First-principles data

We ran r²SCAN on tetragonal Li$_2$Cu$_4$AlSi in P4/mmm and found that its lowest principal plasma energy is 7.08 eV, its ω$_p$,mid/ω$_p$,max (principal values) is 1, its planar-surface α$_s$ is 26 %, its daylight transmittance at a film thickness of 10 nm is 63 %, its plasmonic FOM (−Re ε/Im ε) at 633 nm is 2.36 and its R(633 nm) is 79 %.
When Ba3Bi4O12 in Im-3m (wavelength: 633, thickness: 10) is calculated with PBEsol, the lowest principal plasma energy is 2.93 eV, the ω$_p$,mid/ω$_p$,max (principal values) is 1, the photon-energy span of the optically clear window above the lowest-lying plasmon mode is 0.00 eV, the R(633 nm) is 11 %, the plasmonic FOM (−Re ε/Im ε) at 633 nm is 0.00 and the CIELAB L* is 42.
We ran r²SCAN on tetragonal Sr$_3$LaO$_4$ in I4/mmm and found that its lowest principal plasma energy is 3.30 eV, its ω$_p$,mid/ω$_p$,max (principal values) is 1, its planar-surface α$_s$ is 52 %, its daylight transmittance at a film thickness of 200 nm is 19 %, its plasmonic FOM (−Re ε/Im ε) at 555 nm is 0.00 and its R(555 nm) is 5 %.
When tetragonal PbCuOSe in P4/nmm (wavelength: 555, thickness: 200) is calculated with PBEsol, the lowest principal plasma energy is 1.25 eV, the ω$_p$,mid/ω$_p$,max (principal values) is 1, the R(555 nm) is 17 %, the plasmonic FOM (−Re ε/Im ε) at 555 nm is 0.00, the CIELAB L* is 48 and the redness (a*) is -7.
When cubic Y$_4$ON$_3$ in Pm$\bar{3}$m is calculated with r²SCAN, the lowest principal plasma energy is 4.41 eV, the ω$_p$,mid/ω$_p$,max (principal values) is 1, the planar-surface α$_s$ is 50 %, the daylight transmittance at a film thickness of 10 nm is 93 %, the plasmonic FOM (−Re ε/Im ε) at 633 nm is 0.00 and the R(633 nm) is 3 %.
When triclinic Rb$_2$GeH$_2$ in P$\bar{1}$ (wavelength: 555, thickness: 200) is calculated with r²SCAN, the lowest principal plasma energy is 0.97 eV, the ω$_p$,mid/ω$_p$,max (principal values) is 0.59, the photon-energy span of the optically clear window above the lowest-lying plasmon mode is 1.84 eV, the R(555 nm) is 7 %, the plasmonic FOM (−Re ε/Im ε) at 555 nm is 0.00 and the CIELAB L* is 32.
When monoclinic Lu$_5$Zr$_2$TiN$_8$ in C2/m is calculated with r²SCAN, the lowest principal plasma energy is 5.16 eV, the ω$_p$,mid/ω$_p$,max (principal values) is 1, the planar-surface α$_s$ is 49 %, the daylight transmittance at a film thickness of 200 nm is 10 %, the plasmonic FOM (−Re ε/Im ε) at 555 nm is 0.00 and the R(555 nm) is 10 %.
When trigonal KTaO$_2$F in P3$_1$21 is calculated with r²SCAN, the lowest principal plasma energy is 3.60 eV, the ω$_p$,mid/ω$_p$,max (principal values) is 1, the planar-surface α$_s$ is 40 %, the daylight transmittance at a film thickness of 10 nm is 89 %, the plasmonic FOM (−Re ε/Im ε) at 633 nm is 1.66 and the R(633 nm) is 62 %.
When cubic Mg$_3$NbN$_3$F in Pm$\bar{3}$m is calculated with r²SCAN, the lowest principal plasma energy is 4.66 eV, the ω$_p$,mid/ω$_p$,max (principal values) is 1, the planar-surface α$_s$ is 45 %, the daylight transmittance at a film thickness of 10 nm is 93 %, the plasmonic FOM (−Re ε/Im ε) at 633 nm is 0.00 and the R(633 nm) is 13 %.
We ran r²SCAN on Ca4NdO5 in C2/m and found that its lowest principal plasma energy is 1.86 eV, its ω$_p$,mid/ω$_p$,max (principal values) is 0.54, its planar-surface α$_s$ is 62 %, its daylight transmittance at a film thickness of 10 nm is 89 %, its plasmonic FOM (−Re ε/Im ε) at 633 nm is 0.00 and its R(633 nm) is 38 %.
We ran r²SCAN on tetragonal NaZn$_2$O$_2$ in I4/mmm and found that its lowest principal plasma energy is 2.72 eV, its ω$_p$,mid/ω$_p$,max (principal values) is 1, its planar-surface α$_s$ is 43 %, its daylight transmittance at a film thickness of 10 nm is 95 %, its plasmonic FOM (−Re ε/Im ε) at 633 nm is 1.86 and its R(633 nm) is 61 %.
We ran r2SCAN+rVV10 on cubic Mg$_4$Ni$_4$GeSb$_3$ in P$\bar{4}$3m and found that its lowest principal plasma energy is 4.93 eV, its ω$_p$,mid/ω$_p$,max (principal values) is 1, its planar-surface α$_s$ is 40 %, its daylight transmittance at a film thickness of 10 nm is 65 %, its plasmonic FOM (−Re ε/Im ε) at 633 nm is 0.54 and its R(633 nm) is 50 %.
We ran r²SCAN on Ba5O4 in I4/mmm and found that its lowest principal plasma energy is 1.71 eV, its ω$_p$,mid/ω$_p$,max (principal values) is 1, its planar-surface α$_s$ is 72 %, its plasmonic FOM (−Re ε/Im ε) at 1550 nm is 1.75, its R(1550 nm) is 61 % and its difference in reflectivity between polarization directions at a wavelength of 1550 nm is 35 points.
We ran r²SCAN on trigonal Nd$_3$N$_2$S in P$\bar{3}$m1 and found that its lowest principal plasma energy is 1.73 eV, its ω$_p$,mid/ω$_p$,max (principal values) is 1, its planar-surface α$_s$ is 59 %, its daylight transmittance at a film thickness of 10 nm is 83 %, its plasmonic FOM (−Re ε/Im ε) at 633 nm is 0.00 and its R(633 nm) is 14 %.
When cubic Na$_3$In$_5$F$_{12}$ in Im$\bar{3}$ (wavelength: 633, thickness: 10) is calculated with r2SCAN+rVV10, the lowest principal plasma energy is 2.43 eV, the ω$_p$,mid/ω$_p$,max (principal values) is 1, the photon-energy span of the optically clear window above the lowest-lying plasmon mode is 0.00 eV, the R(633 nm) is 23 %, the plasmonic FOM (−Re ε/Im ε) at 633 nm is 0.10 and the CIELAB L* is 41.
We ran r²SCAN on orthorhombic Nd$_{14}$Bi$_6$O$_{15}$ in Immm and found that its lowest principal plasma energy is 0.14 eV, its ω$_p$,mid/ω$_p$,max (principal values) is 0.08, its planar-surface α$_s$ is 54 %, its daylight transmittance at a film thickness of 10 nm is 91 %, its plasmonic FOM (−Re ε/Im ε) at 633 nm is 0.00 and its R(633 nm) is 53 %.